Pt3SSe5 [P3m1], -1.5% uniaxial strain along [11-20] | PBE+D3(BJ) | volume 19.2 Å³/atom
InHgS$_2$ [P6$_3$/mmc, hexagonal] | PBE | density of states within about 0.2 eV of the Fermi level 0.263 states/eV per atom
RuV$_2$TiO$_6$ [R3, rhombohedral] | MACE-MPA-0 (machine-learned potential) | shear modulus (Hill average) 60.77 GPa | Young's modulus (Hill average) 166.7 GPa | elastic constant C11 291.8 GPa | elastic constant C12 180.7 GPa | elastic constant C13 180.9 GPa | elastic constant C33 276.5 GPa
ZrTi$_2$SrO$_6$ [P4/mmm, tetragonal] | LDA (remark: doubtful: it includes the strain energy of another functional's geometry) | energy of formation -3.16 eV/atom
In$_3$La [Pm$\bar{3}$m, cubic] | PW91 | bulk modulus 47 GPa
PbBF$_4$I [F$\bar{4}$3m, cubic] | PBE | hole mass (harmonic mean over directions) 1.496 m_e
SiGe [Imm2] | GFN1-xTB (tight binding) | volume 23.1 Å³/atom
ZnMgO$_2$ [Cm, monoclinic] | PBEsol+D3(BJ) (remark: doubtful: it includes the strain energy of another functional's geometry) | energy of formation -2.10 eV/atom
Al$_4$AsSb$_3$ [I$\bar{4}$2m, tetragonal], -1.2% (001) biaxial strain | PBEsol (remark: without LO-TO splitting) | top optical phonon 354 cm-1
HfZr2GeO8 [P-4m2] | PBEsol | energy of formation -2.99 eV/atom
Sn$_2$Cd$_2$S$_3$Se [Cm, monoclinic] | PBEsol | volume 22.4 Å³/atom
TiZrN$_2$Cl$_2$ [Pmm2, orthorhombic] | PET-OMAD-S+D3(BJ) (machine-learned potential) | volume 17.0 Å³/atom
Ta$_4$Li$_2$O$_{11}$ [R$\bar{3}$c, rhombohedral] | r2SCAN | computed band gap 3.93 eV
TiHfBN [R3m, rhombohedral], -1% (0001) biaxial strain | PBE | volume 11.5 Å³/atom
HgZnAg$_2$As$_2$S$_6$ [P1, triclinic] | PET-OMat-S (machine-learned potential) | lowest optical phonon at the zone centre (negative if imaginary) 29.65 cm⁻¹
Mg$_4$S$_3$Te [P3m1, trigonal] | MACE-MPA-0 (machine-learned potential) | shear modulus (Hill average) 15.36 GPa | Young's modulus (Hill average) 41.58 GPa | elastic constant C11 67.08 GPa | elastic constant C12 36.84 GPa | elastic constant C13 35.15 GPa | elastic constant C33 77.46 GPa